Calculated properties

orthorhombic YCuS2 (001)/hexagonal Si3N4 (0001) by r²SCAN+rVV10 with HSE06 band edges -> valence band step from Si3N4 to YCuS2 -0.814 eV, conduction band step from Si3N4 to YCuS2 -3.95 eV
hexagonal K3As (0001)/rhombohedral Al2O3 (0001) by r²SCAN+rVV10 with HSE06 band edges -> valence band step from Al2O3 to K3As 4.13 eV, conduction band step from Al2O3 to K3As -3.34 eV
cubic CdSe (100)/spinel ZnCr2O4 (100), coincidence cell 2 by r²SCAN+rVV10 with HSE06 band edges -> valence band step from ZnCr2O4 to CdSe 1.32 eV, conduction band step from ZnCr2O4 to CdSe -1.54 eV
rhombohedral BaTiF6 (10-10)/cubic SnTe (100) by r²SCAN+rVV10 with HSE06 band edges -> valence band step from SnTe to BaTiF6 -6.35 eV, conduction band step from SnTe to BaTiF6 0.0371 eV
P-43m Cu3TaS4(100) on Fdd2 Ag2O3(010) by r²SCAN+rVV10 with HSE06 band edges -> valence band step from Ag2O3 to Cu3TaS4 0.522 eV, conduction band step from Ag2O3 to Cu3TaS4 1.67 eV
cubic Lu2Ti2O7 (110)/tetragonal BaTiO3 (110) by r²SCAN+rVV10 with HSE06 band edges -> valence band step from BaTiO3 to Lu2Ti2O7 -0.508 eV, conduction band step from BaTiO3 to Lu2Ti2O7 0.479 eV
R-3m Ba3V2O8(01-12) on I-42d CuInSe2(110), fit 2 by r²SCAN+rVV10 with HSE06 band edges -> valence band step from CuInSe2 to Ba3V2O8 -3.13 eV, conduction band step from CuInSe2 to Ba3V2O8 1.47 eV
tetragonal BaWO4 (001)/hexagonal MoSe2 (0001) by r²SCAN+rVV10 with HSE06 band edges -> valence band step from MoSe2 to BaWO4 -2.69 eV, conduction band step from MoSe2 to BaWO4 2.13 eV
F-43m InSb(110) on Fm-3m PbTe(110), fit 2 by r²SCAN+rVV10 with HSE06 band edges -> valence band step from PbTe to InSb 0.396 eV, conduction band step from PbTe to InSb 0.0996 eV
monoclinic Cu2SiSe3 (010)/cubic ZnTe (110) by r²SCAN+rVV10 with HSE06 band edges -> valence band step from ZnTe to Cu2SiSe3 0.0460 eV, conduction band step from ZnTe to Cu2SiSe3 -0.575 eV
cubic ZnSe (110)/orthorhombic CaZrO3 (010), coincidence cell 4 by r²SCAN+rVV10 with HSE06 band edges -> valence band step from CaZrO3 to ZnSe 2.52 eV, conduction band step from CaZrO3 to ZnSe -0.775 eV
trigonal MgAl2C2 (0001)/cubic Ge (100), coincidence cell 2 by r²SCAN+rVV10 with HSE06 band edges -> valence band step from Ge to MgAl2C2 -0.754 eV, conduction band step from Ge to MgAl2C2 1.10 eV
R32 Ga7Te10(01-12) on Ima2 Ca2Al2O5(010) by r²SCAN+rVV10 with HSE06 band edges -> valence band step from Ca2Al2O5 to Ga7Te10 2.53 eV, conduction band step from Ca2Al2O5 to Ga7Te10 -1.27 eV
cubic Mg2Ge (111)/cubic Si (111) by r²SCAN+rVV10 with HSE06 band edges -> valence band step from Si to Mg2Ge 0.231 eV, conduction band step from Si to Mg2Ge -0.464 eV
orthorhombic SrN6 (001)/tetragonal ZnGa2Te4 (001), coincidence cell 2 by r²SCAN+rVV10 with HSE06 band edges -> valence band step from ZnGa2Te4 to SrN6 -2.20 eV, conduction band step from ZnGa2Te4 to SrN6 1.17 eV
monoclinic Lu2WO6 (001)/rhombohedral InF3 (10-14) by r²SCAN+rVV10 with HSE06 band edges -> valence band step from InF3 to Lu2WO6 2.03 eV, conduction band step from InF3 to Lu2WO6 0.338 eV